Formula, Space group, System, Functional, Remark, Indium-115 isotropic HFC constant [MHz], ¹¹⁵In dipolar hyperfine coupling T (A∥ = A_iso + 2T) [MHz]
bixbyite In2O3, Ia-3, "Tc on In's site, charge +1, spin 3/2, on the In site with 6 O at a mean 2.18 Å, about S6 symmetry, nucleus: In with 6 O at 2.12 to 2.27 Å, 3.35 Å from the atom with the most spin, mean of 6 alike", r2SCAN on HSE06 geometries, the isotropic part lacks core polarization, 79.7, 2.00
ZB indium phosphide, -, "defect pair of In-site Sn and a vacant P site, charge +1, spin 1/2, about Cs symmetry, nucleus: In with 4 P at 2.55 to 2.58 Å, 4.22 Å from the atom with the most spin, mean of 2 alike", r2SCAN on HSE06 geometries, this charge is never the stable one; the isotropic part lacks core polarization; in a test radical the isotropic part was over 25% off the all-electron value, 83.6, 5.41